DFT results

Calculations on Fe5Co4Ni [No. 65] (under biaxial strain of +1.6% in the (001) plane) with DFT (PBEsol) yield a density of states N(E) averaged over approximately EF ± 0.2 eV of 0.995 states/eV per atom, an electron spin polarization in an energy window around EF of -72.59 %, a maximum spin magnetic moment on a single atom of 2.706 μB, an E(ε) − E(0) of 1.863 meV per atom and a direction-averaged in-plane stress σip (positive for tension) of 2.242 GPa.
With DFT (r2SCAN), we obtain for TaWC2 [No. 123] (under biaxial strain of +1.5% in the (001) plane) a density of states N(E) averaged over approximately EF ± 0.2 eV of 0.399 states/eV per atom, a mean Fermi speed of 8.408 10⁵ m/s and a direction-averaged in-plane stress σip (positive for tension) of 12.27 GPa.
With DFT (r2SCAN), we obtain for TiHfNb3Ru5 [Pm] a density of states N(E) averaged over approximately EF ± 0.2 eV of 0.626 states/eV per atom.
With DFT-LDA, we obtain for SnGe [Pmna] (-0.5% biaxial strain in the (001) plane) a density of states N(E) averaged over approximately EF ± 0.2 eV of 0.106 states/eV per atom.